When the (311) surface of Mg2Si [Fm-3m] (17.2 Å film) is calculated with r²SCAN, the mean nearest-neighbour distance is 2.640 Å, the separation of the film's two opposite outermost atomic planes is 15.73 Å and the minimum distance between any two atoms is 2.460 Å. When a (001)-oriented surface of monoclinic Al$_2$Ge$_2$O$_7$ [C2/c] (d$_{slab}$ = 9.1 Å) is calculated with PBEsol, the surface energy per unit area is 1.14 J m⁻². When C substituting for S in Cu2ZnSnS4 [I-4] (1 in 16) is calculated with LDA (remark: doubtful: it includes the strain energy of another functional's geometry), the substitutional energy is 4.52 eV. When substitutional calcium on the magnesium site ($\mathrm{Ca_{Mg}}$) in chalcopyrite SnMgSb$_2$ (1/10 substitution) is calculated with HSE06, the substitutional energy is -0.36 eV.